Formula  Symmetry  Theory  Crystal density [g/cm³]  Mean nearest-neighbor separation [Å]  Length of lattice vector a [Å]  Cell length c [Å]  Mean bond length between the Bi site and its 6 nearest neighbours [Å]  measured
Bi2S3  R-3m  HSE06+D3  6.473  2.762  4.006  28.48  2.839  Bi2S3 (bismuthinite, Pnma): density = 6.78 g/cm³